Computed values

At the r²SCAN level, an O atom (bonded to 2 In and 1 Zn; to 2 In and 2 Zn without the defect; 3.07 Å from the defect) at an O vacancy (charge 0; the missing O was bonded to 1 In, 1 Ga and 2 Zn; nearest metals Ga at 1.7 Å, Zn at 1.8 Å, Zn at 2.3 Å, In at 2.4 Å and Zn at 3.2 Å) in amorphous InGaZnO4 (remark: not checked against measurements; a learned potential made the glass; with the core hole its sign may differ) shows an O 1s binding energy shift without final-state effects, relative to the O average in the defect-free film of -0.59 eV and an initial-state contribution to the O 1s binding energy shift, referenced to the same atom with no defect present of -0.25 eV. At the r²SCAN level, an O atom (bonded to 1 In, 1 Ga and 1 Zn; 2.64 Å from the defect) at interstitial H (charge -1; as H on metal; nearest metals In at 1.7 Å, Ga at 1.9 Å, Zn at 2.9 Å, Ga at 3.0 Å and Ga at 3.2 Å) in amorphous indium gallium zinc oxide with an atomic ratio of In:Ga:Zn = 3:1:2 (remark: not checked against measurements; a learned potential made the glass; usually not the lowest form at this charge; without the cell's charged background, about 0.2 eV higher per unit of positive charge; with the core hole its sign may differ) shows an O 1s binding energy shift without final-state effects, relative to the O average in the defect-free film of -0.35 eV and an initial-state contribution to the O 1s binding energy shift, referenced to the same atom with no defect present of -0.18 eV. According to r²SCAN, an O atom (bonded to 3 In and 1 Zn; 2.58 Å from the defect) at an O vacancy holding one H (charge -1; as H on metal; the missing O was bonded to 3 In; nearest metals In at 1.9 Å, In at 2.2 Å, In at 2.4 Å, In at 2.5 Å and Ga at 3.6 Å) in amorphous In-Ga-Zn oxide (In:Ga:Zn = 5:1:6) (remark: not checked against measurements; a learned potential made the glass; it may ionize in a larger cell; metals trap two of the electrons, and in HSE06 such forms are almost never as stable as charge +1; includes a lasting rearrangement of the glass; without the cell's charged background, about 0.2 eV higher per unit of positive charge; with the core hole its sign may differ) has an O 1s binding energy shift without final-state effects, relative to the O average in the defect-free film of 0.43 eV and an initial-state contribution to the O 1s binding energy shift, referenced to the same atom with no defect present of 0.06 eV. According to r²SCAN, an O atom (bonded to 2 In and 1 Ga; 2.54 Å from the defect) at an O vacancy holding two H (charge 0; as two H on metals; the missing O was bonded to 1 In and 2 Ga; nearest metals Ga at 1.9 Å, In at 2.4 Å, In at 3.1 Å, Ga at 3.3 Å and Ga at 3.4 Å) in amorphous In-Ga oxide (In:Ga = 1:2) (remark: not checked against measurements; a learned potential made the glass; includes a lasting rearrangement of the glass; with the core hole its sign may differ) has an O 1s binding energy shift without final-state effects, relative to the O average in the defect-free film of -1.15 eV and an initial-state contribution to the O 1s binding energy shift, referenced to the same atom with no defect present of -0.33 eV. At the r²SCAN level, an O atom (bonded to 2 In and 1 Ga; to 2 In, 1 Ga and 1 Zn without the defect; 3.23 Å from the defect) at an O vacancy holding one H (charge -1; as H on metal; the missing O was bonded to 2 In, 1 Ga and 1 Zn; nearest metals In at 1.5 Å, In at 1.8 Å, In at 2.6 Å, In at 2.8 Å and Ga at 3.4 Å) in amorphous indium gallium zinc oxide with an atomic ratio of In:Ga:Zn = 2:3:1 (remark: not checked against measurements; a learned potential made the glass; metals trap two of the electrons, and in HSE06 such forms are almost never as stable as charge +1; without the cell's charged background, about 0.2 eV higher per unit of positive charge; with the core hole its sign may differ) shows an O 1s binding energy shift without final-state effects, relative to the O average in the defect-free film of -0.09 eV and an initial-state contribution to the O 1s binding energy shift, referenced to the same atom with no defect present of -0.10 eV. According to r²SCAN, an O atom (bonded to 1 Ga and 2 Zn; 2.65 Å from the defect) at an O vacancy holding one H (charge -1; as H on metal; the missing O was bonded to 1 In and 3 Ga; nearest metals Ga at 1.8 Å, Ga at 2.2 Å, In at 2.2 Å, Ga at 2.4 Å and Ga at 3.0 Å) in amorphous In-Ga-Zn oxide (In:Ga:Zn = 1:3:2) (remark: not checked against measurements; a learned potential made the glass; metals trap two of the electrons, and in HSE06 such forms are almost never as stable as charge +1; includes a lasting rearrangement of the glass; without the cell's charged background, about 0.2 eV higher per unit of positive charge; with the core hole its sign may differ) has an O 1s binding energy shift without final-state effects, relative to the O average in the defect-free film of -0.56 eV and an initial-state contribution to the O 1s binding energy shift, referenced to the same atom with no defect present of -0.43 eV. At the r²SCAN level, an O atom (bonded to 5 In; to 4 In without the defect; 3.86 Å from the defect) at interstitial H (charge +1; as a hydroxyl; nearest metals Ga at 2.4 Å, In at 2.6 Å, In at 2.9 Å, In at 3.1 Å and In at 3.3 Å) in amorphous In-Ga-Zn oxide (In:Ga:Zn = 10:1:1) (remark: not checked against measurements; a learned potential made the glass; includes a lasting rearrangement of the glass; without the cell's charged background, about 0.2 eV higher per unit of positive charge; with the core hole its sign may differ) shows an O 1s binding energy shift without final-state effects, relative to the O average in the defect-free film of -0.10 eV and an initial-state contribution to the O 1s binding energy shift, referenced to the same atom with no defect present of 0.30 eV. At the r²SCAN level, an O atom (bonded to 1 In and 2 Ga; 3.20 Å from the defect) at an O vacancy holding two H (charge 0; as two H on metals; the missing O was bonded to 1 In and 2 Ga; nearest metals Ga at 1.9 Å, Ga at 2.0 Å, In at 2.2 Å, In at 3.5 Å and Ga at 3.7 Å) in amorphous In-Ga oxide (In:Ga = 1:1) (remark: not checked against measurements; a learned potential made the glass; with the core hole its sign may differ) shows an O 1s binding energy shift without final-state effects, relative to the O average in the defect-free film of 0.01 eV and an initial-state contribution to the O 1s binding energy shift, referenced to the same atom with no defect present of -0.01 eV. According to r²SCAN, an O atom (bonded to 3 Ga; 3.56 Å from the defect) (the lower in shift of 2 such) at an O vacancy holding two H (charge 0; as two H on metals; the missing O was bonded to 3 Ga; nearest metals Ga at 1.8 Å, Ga at 1.8 Å, Ga at 2.5 Å, Ga at 3.1 Å and Ga at 3.5 Å) in Ga2O3 with an amorphous structure (remark: not checked against measurements; a learned potential made the glass; with the core hole its sign may differ) has an O 1s binding energy shift without final-state effects, relative to the O average in the defect-free film of -0.62 eV and an initial-state contribution to the O 1s binding energy shift, referenced to the same atom with no defect present of 0.01 eV. At the r²SCAN level, interstitial H (charge -1) in amorphous In-Ga-Zn oxide (In:Ga:Zn = 2:1:2) (remark: not checked against measurements; a learned potential made the glass; without the cell's charged background, about 0.2 eV higher per unit of positive charge; with the core hole its sign may differ; some sites aren't minima in HSE06; some sites include a lasting rearrangement of the glass; most sites probably have a lower form) shows an initial-state O 1s binding energy shift (averaged over O atoms within 4 Å of the defect, relative to the same atoms in the defect-free structure, mean of 16 sites) of -0.09 eV, an initial-state O 1s core-electron binding energy shift (ΔCEBE) from the same atoms in the defect-free host, averaged over O within 4 Å of the defect, minimum of 16 sites sampled of -0.21 eV and an initial-state O 1s binding energy shift (averaged over O atoms within 4 Å of the defect, relative to the same atoms in the defect-free structure, maximum of 16 sites) of 0.06 eV. According to r²SCAN, an O atom (bonded to 1 In, 1 Ga and 1 Zn; to 1 In, 1 Ga and 2 Zn without the defect; 2.82 Å from the defect) at an O vacancy (charge +2; the missing O was bonded to 2 In and 2 Zn; nearest metals Zn at 1.7 Å, In at 2.6 Å, Ga at 3.0 Å, Zn at 3.1 Å and Zn at 3.2 Å) in amorphous indium gallium zinc oxide with an atomic ratio of In:Ga:Zn = 1:1:2 (remark: not checked against measurements; a learned potential made the glass; includes a lasting rearrangement of the glass; without the cell's charged background, about 0.2 eV higher per unit of positive charge; with the core hole its sign may differ) has an O 1s binding energy shift without final-state effects, relative to the O average in the defect-free film of -0.23 eV and an initial-state contribution to the O 1s binding energy shift, referenced to the same atom with no defect present of -0.05 eV. According to r²SCAN, an O atom (bonded to 3 In and 1 Zn; 3.94 Å from the defect) at an O vacancy holding two H (charge +2; as one H on metal and a hydroxyl; the missing O was bonded to 2 In and 1 Zn; nearest metals In at 1.9 Å, Zn at 2.3 Å, In at 2.6 Å, Ga at 2.9 Å and Ga at 3.3 Å) in amorphous indium gallium zinc oxide with an atomic ratio of In:Ga:Zn = 3:2:1 (remark: not checked against measurements; a learned potential made the glass; without the cell's charged background, about 0.2 eV higher per unit of positive charge; with the core hole its sign may differ) has an O 1s binding energy shift without final-state effects, relative to the O average in the defect-free film of 0.39 eV and an initial-state contribution to the O 1s binding energy shift, referenced to the same atom with no defect present of -0.01 eV.